{"formula": "Sc2In2GaN5", "sg": "Cm", "case": "C substituting for N (site 4 of 5), 1 in 15", "xc": "GGA-PBEsol", "remark": "doubtful: the moment doesn't fit the electron count, so bands are partly filled on this k-mesh", "net magnetic moment of the simulation cell (spin only) [Bohr magnetons]": 0.704, "largest local spin magnetic moment μ_spin [Bohr magnetons]": 0.169}
{"formula": "vanadyl molybdate", "sg": "P4/n", "case": "isolated sheet, 2-layer slab", "xc": "r2SCAN+rVV10", "net magnetization [μ_B/atom]": 0.14}